First-principles data

Crystal	Space group	Case	Method	Computed band gap [eV]
Ba₂Cu₂HfS₅	C2/m	(0 1 0) facet, 3.9 Å thick film	r²SCAN	2.23
Sc₂Cu₂In	P4/mbm	-	HSE	0.00
SnAsSe₃	P6₃mc	2D sheet, 1L	HSE06+D3(BJ)	0.00
Co2AgCu	I4/mmm	(100) surface, 8.9 Å film	HISS	0.00